Nb-Ga compound NbGa12 (Im-3, No. 204) / PBEsol / cell volume per atom: 17.1 Å^3/atom
Ta5CN4 (R-3m, No. 166), at 1.5 GPa / r²SCAN / cell volume per atom: 10.7 Å^3/atom